{"compound": "monoclinic HfO₂", "space_group": "P2₁/c", "system": "pair made of a Si atom occupying a Hf lattice site and a W atom occupying a Hf lattice site, μ_tot(q = 0) = 2 μB, μ_tot(q = -1) = 1 μB, q = -1 in a metastable atomic configuration", "method": "HSE06", "remark": "such values missed their lab check", "relaxation energy (charge 0, from the geometry of charge -1) [eV]": 1.08, "Huang Rhys factor (charge 0, from the geometry of charge -1)": 39, "effective phonon energy (charge 0, along the 0/-1 configuration coordinate) [meV]": 22, "relaxation energy (charge -1, from the geometry of charge 0) [eV]": 0.82, "Huang Rhys factor (charge -1, from the geometry of charge 0)": 30, "effective phonon energy (charge -1, along the 0/-1 configuration coordinate) [meV]": 20}
{"compound": "single Rh adatom at a close-packed step on vicinal Au(100)", "method": "r²SCAN+rVV10", "remark": "this method missed its lab check on barriers; the adatom is metastable, as it's lower once it enters or rearranges the surface; functionals disagree on its spin", "hopping barrier on the upper terrace [eV]": 1.073, "hopping barrier along the step's foot [eV]": 0.579, "barrier for descending the step by a hop, from its upper edge [eV]": 1.300, "Ehrlich-Schwoebel barrier by a hop (descent saddle less terrace saddle) [eV]": 0.177, "barrier for descending the step by exchange, from its upper edge [eV]": 0.417, "Ehrlich-Schwoebel barrier by exchange (descent saddle less terrace saddle) [eV]": -0.706}
{"compound": "AbA–BcB stacking of bilayer MoSSe with its S-Mo-Se sheets in S-to-S contact", "system": "-4% in-plane biaxial strain, sites labeled bottom to top, uppercase for anions and lowercase for cations", "method": "HSE06 on r²SCAN+rVV10 geometries", "remark": "not checked against measurements", "splitting of the top two valence bands at K [meV]": 52, "mean electrostatic potential at the upper layer's atoms minus the lower's [mV]": -48.4}
{"compound": "gas-phase formation of IrI(CO)₃ and HCl from IrCl(CO)₃ and HI by protonolysis", "method": "CCSD(T)//ωB97X-D3(BJ)", "remark": "the same calculation in ωB97M-V missed its lab check on activation energies; its basis overbinds saddles with such heavy atoms, so the barrier is probably too low", "activation enthalpy at 298 K (from separated reactants, singlet path) [kJ/mol]": 19.4}
{"compound": "gas-phase reaction of Ir(acac)(cod) with CH₃CH₂I to give Ir(C₂H₅)(acac)(cod)I", "system": "acac: acetylacetonate, cod: 1,5-cyclooctadiene", "method": "PW6B95-D3(BJ)//ωB97X-D3(BJ)", "remark": "the same calculation in ωB97M-V missed its lab check on activation energies; backside and radical paths weren't searched", "activation enthalpy at 298 K (from separated reactants, singlet path) [kJ/mol]": 119.1}
{"compound": "InGaZnO4", "space_group": "P2/m", "system": "Mg on Zn's site next to a vacancy of In, with its cations ordered, on the In site with 6 O neighbours at a mean 2.19 Å, net spin 1 μB at charge 0 and 2 μB at charge -1, in a metastable form at charge 0", "method": "HISS", "remark": "the same atoms are lower as another defect; may be a broken-symmetry spin state; the pair isn't bound at some charges; from an extrapolated curve; such barriers missed their lab check, and real ones can be far lower", "classical capture barrier from the configuration-coordinate curves (electron capture at charge 0) [eV]": 0.84, "Marcus capture barrier (electron capture at charge 0) [eV]": 1.24, "classical capture barrier from the configuration-coordinate curves (hole capture at charge -1) [eV]": 0.04, "Marcus capture barrier (hole capture at charge -1) [eV]": 0.06}
{"compound": "AlN(0001), with NH2 on three in four of the top Al atoms and NH3 on the rest", "system": "C atom (bonded to 2 H, C and Al; one of 3 alike) of intact adsorbed AlEt3, coverage 1.00 per nm²", "method": "HSE06 ΔSCF on r²SCAN+rVV10 geometries", "remark": "its lab check passed, but had no case like this; the slab has an unscreened polarization field; the slab's own field lowers the top's lines by roughly 0.55 eV against the substrate's", "core-level C 1s binding energy (from the vacuum level of the adsorbate-free surface, calibrated to one measured line) [eV]": 287.08}
{"compound": "amorphous In-Ga-Zn oxide (In:Ga:Zn = 4:1:1)", "system": "O atom (bonded to 4 In; 2.85 Å from the defect) at an O vacancy holding one H (charge +1; as H on metal; the missing O was bonded to 3 In; nearest metals In at 2.1 Å, In at 2.3 Å, In at 2.5 Å, In at 3.1 Å and In at 3.2 Å)", "method": "r2SCAN", "remark": "such values missed their lab check; a learned potential made the glass", "quadrupole coupling C_Q of ¹⁷O [MHz]": 2.19, "field-gradient asymmetry η": 0.81}
{"compound": "Ge", "space_group": "Fd-3m", "system": "ordered alloy with Se on 1 of 16 Ge sites, neutral Ge15Se cell of symmetry F-43m, in tension along [111], other stresses relaxed", "method": "PBEsol", "remark": "not checked against measurements; earlier instabilities weren't tested", "ideal tensile strength (first peak of the true stress) [GPa]": 9.89, "engineering tensile strain at the peak stress [%]": 17.5, "change in the ideal tensile strength from the pure host's [%]": -27.2}
{"compound": "rutile SnO₂", "space_group": "P4₂/mnm", "system": "pair made of a N atom occupying an O lattice site and a Zn atom occupying a Sn lattice site, charge 0, spin 1/2, about C1 symmetry, nucleus: Zn with 5 O at 1.92 to 2.22 Å, part of the defect, 2.46 Å from the atom with the most spin", "method": "PBEsol on HSE06 geometries", "quadrupole coupling eQVzz/h of ⁶⁷Zn [MHz]": 16.7, "net spin on the atom (in its Voronoi cell) [electrons]": 0.026}
{"compound": "In-Ga-O in the amorphous phase (In:Ga at. ratio 1:5)", "system": "O atom (bonded to 1 In and 2 Ga; 2.61 Å from the defect) at interstitial H (charge -1; as H on metal; nearest metals Ga at 1.6 Å, In at 2.1 Å, Ga at 3.0 Å, Ga at 3.0 Å and Ga at 3.3 Å)", "method": "r2SCAN", "remark": "such values missed their lab check; a learned potential made the glass; usually not the lowest form at this charge", "quadrupole coupling C_Q of ¹⁷O [MHz]": 4.04, "field-gradient asymmetry η": 0.20}
{"compound": "SiClCH₂CHCH₂* → CH₂CHCH₂* + SiCl* step on the Ni/Si-terminated NiSi(010) slab (bulk axes ordered b < a < c)", "method": "rev-vdW-DF2", "C-Si distance in the transition state (breaking bond) [Å]": 2.29, "magnitude of the transition state's imaginary frequency (rigid slab) [cm-1]": 150, "net Bader charge on the adsorbate in the transition state [e]": -1.11, "zero-point correction to the forward barrier [eV]": -0.04}
{"compound": "pristine MgO(100)", "system": "ordered monolayer of the thiol C6H6S (R-SH → RS* + H*, R = phenyl, H* on a surface anion), molecules packed at 3.25 per nm², 2 to a cell", "method": "optB88-vdW on rev-vdW-DF2 geometries", "remark": "not checked against measurements; protons moved, so the layer isn't quite the equation's product", "reaction energy per molecule (from the uncoated surface and the gas, negative if favourable) [eV]": -1.04}
{"compound": "initially bare Si₀.₅Ge₀.₅(100)-p(2×2) with buckled dimers after adsorption of 4.9 H per nm²", "system": "removal of one surface atom as SiH(g), surface unit cell of 1.23 nm²", "method": "r²SCAN+rVV10", "remark": "not checked against measurements; an upper bound; one random arrangement of the alloy", "removal energy (at the easiest site found, with any ligands taken from the surface) [eV]": 6.34}
{"compound": "clean InP(110)", "system": "band of the In-O stretch of O bonded to In and Mo (one mode per cell) at the reacting site after the step MoO2Cl2 → MoO2Cl* + Cl*, 1.5 nm² supercell", "method": "PBEsol", "remark": "the product may have lower forms", "harmonic wavenumber [cm-1]": 317}
{"compound": "(101) surface of α-cristobalite SiO₂ with 4.9 Q³ silanols/nm²", "system": "band of the O-H stretch of OH bonded to Hf (the higher in wavenumber of 2 such; one mode per cell) at the reacting site after the step Hf-O-H* + SiH(NMe2)3 → Hf-O-SiH(NMe2)2* + HNMe2 (earlier: HfCl4 binds at O-H and loses Cl as HCl, then H2O replaces the grafted group's Cl with OH, releasing HCl (three times)), 1.6 nm² supercell", "method": "r²SCAN+rVV10", "remark": "such values missed their lab check in r2SCAN+rVV10; the product may have lower forms", "harmonic wavenumber [cm-1]": 3894, "anharmonic wavenumber (Morse estimate) [cm-1]": 3709, "harmonic wavenumber with D in place of H [cm-1]": 2838}
{"compound": "m-ZrO₂", "system": "pair made of a Cl atom occupying an O lattice site and a Nb atom occupying a Zr lattice site, charge 0, spin 1, on the O site with 3 Zr at a mean 2.09 Å, about C1 symmetry, nucleus: Nb with 6 O at 2.11 to 2.24 Å and 1 Cl at 2.36 Å, part of the defect and with the most spin", "method": "DD-PBE0 on HSE06 geometries", "remark": "not checked against measurements", "quadrupole coupling eQVzz/h of ⁹³Nb [MHz]": 44.1}
{"compound": "Ga-Zn-O in the amorphous phase (Ga:Zn at. ratio 1:1)", "system": "O atom (bonded to 2 Ga and 1 Zn; 3.76 Å from the defect) at an O vacancy (charge 0; the missing O was bonded to 2 Ga and 1 Zn; nearest metals Ga at 1.4 Å, Zn at 1.9 Å, Ga at 2.0 Å, Ga at 3.3 Å and Ga at 3.4 Å)", "method": "HSE06 on r²SCAN geometries", "remark": "such values missed their lab check; a learned potential made the glass", "quadrupole coupling C_Q of ¹⁷O [MHz]": 5.61}
{"compound": "rearranged form of bare β-Si3N4(0001)", "system": "one impact of a neutral 25 eV N atom, incident along the normal, on a line that passes 1.78 Å from N 0.8 Å below the top and 0.46 Å from Si 1.9 Å below the top, slab at 0 K", "method": "r²SCAN+rVV10 on r²SCAN geometries", "remark": "not checked against measurements; one trajectory, not a mean", "lasting energy change (of the relaxed slab holding the N and whatever left it, at rest, over the untouched slab and the free projectile) [eV]": -1.31}
{"compound": "V_O near the a-Al₂O₃/β-Ga₂O₃(2̄01) interface", "system": "site 1.1 Å inside β-Ga₂O₃, measured from interface 1, coordinated by 3 Ga", "method": "HISS", "remark": "one site in one model; shallow levels aren't counted", "stable charge with the Fermi level at the VBM of β-Ga2O3 [e]": 2, "stable charge with the Fermi level at the CBM of β-Ga2O3 [e]": 0.00}
{"compound": "Rh", "space_group": "Fm3̄m", "system": "shear plane (001), shear direction [110], remaining stresses zero", "method": "r2SCAN", "strain energy (at 1.4% shear strain) [meV/atom]": 1.7, "strain energy (at 3.5% shear strain) [meV/atom]": 10.3, "strain energy (at 7% shear strain) [meV/atom]": 40.4, "strain energy (at 10.5% shear strain) [meV/atom]": 87.8}
{"compound": "clean Co(0001) surface", "system": "C atom (bonded to 2 H and 2 C; one of 2 alike) of intact adsorbed (benzene)(1,3-cyclohexadiene)ruthenium, coverage = 1.19/nm2", "method": "r²SCAN on r²SCAN+rVV10 geometries", "remark": "partly dissociated, with a bond stretched by over 18%", "Bader charge of C (ground state) [e]": 0.05}
{"compound": "GaP (F-43m) with 6.25% of the P atoms replaced by Ge (1.5×10²¹ cm⁻³)", "system": "neutral dopants in a periodic supercell, undoped r2SCAN lattice parameters, without SOC", "method": "LAK on r²SCAN geometries", "remark": "not checked against measurements", "spectral weight kept by the unfolded band (at the Fermi surface) [%]": 61, "share of the band on Ge (at the Fermi surface) [%]": 17, "share of the band on the replaced atom before doping (at the Fermi surface) [%]": 4.5}
{"compound": "single Si adatom on a MoSe₂ monolayer", "method": "HSE06+D3(BJ)//r²SCAN+rVV10", "remark": "not checked against measurements; functionals disagree on its spin", "adsorption energy from the free atom (negative if bound) [eV]": -1.522}